Simulation summary

Calculations on gas-phase ligand exchange between InF3 and SiCl4 to form InClF2 and SiCl3F with ωB97X-D3(BJ) yield an In–F interatomic distance for the bond that reacts in the first reactant of 1.92 Å, a Mayer's bond order for the reacting indium-fluorine bond in the first-listed reactant of 0.91, a Hirshfeld atomic charge on indium in reactant 1 of 0.99 e, a length of the reacting Si–Cl bond in the second reactant of 2.02 Å, a Mayer bond order (MBO) of the reactive Si–Cl bond in the second reactant of 1.25 and a Si Hirshfeld charge (reactant 2) of 0.34 e.
Calculations on the prereaction complex for the ligand exchange PtF6(g) + In(CH3)3(g) → Pt(CH3)F5(g) + In(CH3)2F(g) (triplet) with ωB97X-D3(BJ) yield an In–F distance (bond formed in the reaction) of 2.12 Å and a Mayer bond order of the In–F bond formed in the reaction of 0.45.